Compound  Method  Remark  Result
zinc oxide (11-20) on a lanthanum niobate (010) substrate  r2SCAN+rVV10  -  work of separation 1.52 J/m²; shortest distance across 2.00 Å; interface dipole 0.680 eV
antimony telluride (0001) on a sodium bismuthate (0001) substrate  r2SCAN+rVV10  -  work of separation 0.245 J/m²; shortest distance across 3.05 Å; interface dipole 0.563 eV
Rh(001) on CaMoO4(001) (scheelite structure)  r2SCAN+rVV10  this method failed a lab check: a work of adhesion's change between two substrates  work of separation 1.15 J/m²; work of adhesion (at most twice the metal's surface energy) 1.15 J/m²; contact angle 129 degrees
Si3Ge (110) [diamond structure (100)] on an aluminum niobate (001) substrate  r2SCAN+rVV10  -  work of separation 0.631 J/m²; shortest distance across 1.74 Å; interface dipole 1.13 eV
InSiTe3 (0001) on a Ba4Sb2O (001) substrate  r2SCAN+rVV10  -  work of separation 0.487 J/m²; shortest distance across 3.53 Å; interface dipole 1.19 eV
TiW (100) [bcc (100)] on a tellurium (10-10) substrate  r2SCAN+rVV10  this method failed a lab check: work of separation  work of separation 3.21 J/m²
ThIr5 (11-21) on a Na2PtO2 (011) substrate  r2SCAN+rVV10  this method failed a lab check: work of separation  work of separation 1.36 J/m²
indium (110) on a rhodium (111) substrate, lattice match 2  r2SCAN+rVV10  -  work of separation 3.08 J/m²; shortest distance across 2.62 Å; contact potential -1.21 eV
magnesium silicon arsenide (110) on a strontium carbonate (100) substrate  r2SCAN+rVV10  -  work of separation 0.758 J/m²; shortest distance across 1.74 Å; interface dipole 1.06 eV
zirconium nitride (100) on a hafnium disulfide (0001) substrate  r2SCAN+rVV10  this method failed a lab check: work of separation  work of separation 1.55 J/m²
yttrium monosilicide (111) on a copper (111) substrate, lattice match 2  r2SCAN+rVV10  -  work of separation 2.46 J/m²; shortest distance across 2.30 Å; contact potential -1.29 eV
aluminum (111) on a zirconium dodecaboride (110) substrate, lattice match 4  r2SCAN+rVV10  -  work of separation 2.52 J/m²; shortest distance across 2.15 Å; contact potential -1.04 eV